Crystal	Case	Method	Remark	Transition level above valence band of Si (+1/0) [eV]	Transition level above valence band of Si (+1/-1) [eV]
V_N near the Si3N4/Si(001) interface	2.1 Å deep in a-Si3N4, measured from interface 1	HSE06	one site in one model; one charge is only metastable; the defect moves or rebonds away from this site; this method missed its lab check	1.87	1.61